DFT results

At the DFT-r2SCAN level, the (031) orthorhombic AlMnEr surface in Imma shows a work function of 3.59 eV.

At the DFT-r2SCAN level, the (012) surface of NbRhSi in Pnma shows a work function of 4.34 eV.

Measurements on NdB6 (Pm-3m) find a work function of 3.31 eV (thermionic). According to DFT-r2SCAN, the (111) cubic NdB₆ surface in Pm3̄m has a work function of 4.05 eV.

At the r2SCAN+rVV10 level, the (213̄0) hexagonal SnHf₂ surface in P6₃/mmc shows a work function of 4.05 eV.

According to DFT-r2SCAN, the (111) cubic Os₆Pa₂B surface in Fm3̄m has a work function of 4.79 eV.

At the DFT-r2SCAN level, the (010) orthorhombic Ga₆Mg₅ surface in Cmmm shows a work function of 4.02 eV.

According to DFT-r2SCAN, the (211) cubic Pd₃LaSe₄ surface in Pm3̄n has a work function of 4.88 eV.

According to DFT-r2SCAN, the (01-15) surface of La2Pd3Si in R-3m has a work function of 2.74 eV.

At the DFT-r2SCAN level, the (111) orthorhombic Bi₂Au₂Ca₃ surface in Cmmm shows a work function of 3.63 eV.

According to DFT-r2SCAN, the (010) orthorhombic Mo₂Nb₇ surface in Immm has a work function of 3.71 eV.

According to DFT-r2SCAN, the (211) tetragonal ZnNi₂Sc₂ surface in P4/m (spin-restricted) has a work function of 3.70 eV.

At the r2SCAN+rVV10 level, the (100) cubic AsTe surface in Fm3̄m shows a work function of 4.42 eV.

According to DFT-r2SCAN, the (105) surface of PbZr2O2 in I4/mmm has a work function of 4.10 eV.

According to DFT-r2SCAN, the (010) orthorhombic Ru₂Sc₇Te₂ surface in Imm2 has a work function of 3.88 eV.

At the DFT-PBEsol level, the (011̄8) rhombohedral Mo₃Nb₄Ti surface in R3̄m shows a work function of 4.60 eV.

According to r2SCAN+rVV10, the (100) orthorhombic Zn₂Pt₃Li₄ surface in Cccm has a work function of 3.15 eV.

According to DFT-r2SCAN, the (102̄) monoclinic GaPdY₂ surface in P2₁/m has a work function of 3.14 eV.

According to r2SCAN+rVV10, the (013) orthorhombic GaMg₆Ge₂ surface in Immm has a work function of 3.69 eV.

According to DFT-r2SCAN, the (0001) hexagonal Nb₃CrS₆ surface in P6₃22 has a work function of 4.16 eV.

At the DFT-r2SCAN level, the (102) tetragonal La₅Si₃O surface in I4/mcm shows a work function of 2.82 eV.

According to DFT-r2SCAN, the (100) surface of BaRh2 in Fd-3m has a work function of 2.73 eV.

According to DFT-r2SCAN, the (010) orthorhombic SnHf₃ surface in Cmcm has a work function of 4.15 eV.

According to DFT-r2SCAN, the (201) surface of LaCu3Al2 in Cmmm has a work function of 3.72 eV.

At the DFT-r2SCAN level, the (011) orthorhombic Fe₄Ho₃Ge₄ surface in Immm shows a work function of 3.22 eV.

According to DFT-r2SCAN, the (211) tetragonal IrZr₂ surface in I4/mcm has a work function of 3.94 eV.

According to DFT-r2SCAN, the (101̄1) hexagonal GaNbNi₂ surface in P6₃/mmc has a work function of 4.30 eV.

At the DFT-r2SCAN level, the (112̄0) hexagonal CuZr₅Sb₃ surface in P6₃/mcm shows a work function of 4.01 eV.

According to DFT-r2SCAN, the (110) surface of LaPdSi2 in Cmcm has a work function of 2.85 eV.

According to DFT-PBEsol, the (150) orthorhombic Ga₂Ag₄La surface in Cmmm has a work function of 4.04 eV.

According to r2SCAN+D4, the (101̄7) rhombohedral Ga₂Ac₂Te surface in R3̄m has a work function of 2.95 eV.

At the DFT-r2SCAN level, the (210) inverse perovskite InEr₃N surface shows a work function of 3.36 eV.

According to DFT-r2SCAN, the (213̄0) hexagonal Sn₃Hf₅ surface in P6₃/mcm has a work function of 4.49 eV.